crystal & space group & method & result \\
\hline
monoclinic Pb5SnSe6 & C2/m & DFT-HSE06 & theoretical minimum vertical gap between the valence and conduction bands 0.45 eV; theoretical E_gap with SO coupling 0.00 eV \\
tetragonal PbMn(SO4)2 & P43212 & DFT-HSE06 & theoretical minimum vertical gap between the valence and conduction bands 5.65 eV; theoretical E_gap with SO coupling 4.92 eV \\
triclinic KAg2MnBr6 & P1 & DFT-HSE06 & theoretical minimum vertical gap between the valence and conduction bands 0.41 eV \\
Na2PuBr6 & Pnnm & DFT-HSE06 & theoretical minimum vertical gap between the valence and conduction bands 2.17 eV \\